WS2–MoS2 alloy (25% MoS2) doped with Nb to 10^20.62 cm⁻³, grown at 1000 °C, anion share 1 and a hydrogen partial pressure of 10^−4 bar, with a post-growth anneal at 675 °C; our DFT code (r2SCAN) (remark: hydrogen from H2 or its compound with the anion, whichever gives it the lower chemical potential; an upper limit); log10 of the compensating charge per cm³: 12
SnO with Li impurities at 10^17.65 cm⁻³, grown at 475 °C under conditions corresponding to 1 on a scale from anion-poor (0) to anion-rich (1); VASP (PBEsol with hybrid band edges) (remark: an upper limit); log10 of the compensating charge per cm³: 12
BP–BAs alloy (40% BAs) doped with Be to 10^18.5 cm⁻³, grown at 900 °C, anion share 0 and a hydrogen partial pressure of 10^−3 bar, with a post-growth anneal at 575 °C; VASP (PBEsol with hybrid band edges) (remark: an upper limit); log10 of the compensating charge per cm³: 12
WS2, doped with 10^15.6 cm⁻³ Nb, grown at 900 °C with anion share 0; VASP (PBEsol with hybrid band edges) (remark: an upper limit); log10 of the compensating charge per cm³: 12